When an F atom (in a molecule with no bond to the surface; bonded to S; F-S 1.55 Å; one of 2 alike) of intact adsorbed SF4 on amorphous Al2O3 with 7.2 OH per nm² (coverage 0.90 per nm²) is calculated with r²SCAN ΔSCF on r²SCAN+rVV10 geometries (remark: not checked against measurements; one small patch, and a learned potential made the glass; the surface is metastable, as it has a lower form; partly dissociated, with a bond stretched by over 18%; at best metastable, as a reacted form is lower), the initial-state part of the F 1s shift (relative to F bonded to S in gaseous SF4, 1.56 Å from its heavy neighbour) is 0.93 eV.